Calculated properties

Compound	Symmetry	Theory	E_form [eV/atom]
LiAlI4	I-4	r2SCAN+rVV10	-0.97
monoclinic AsTe2Tl	P21, No. 4	DFT-r2SCAN	-0.12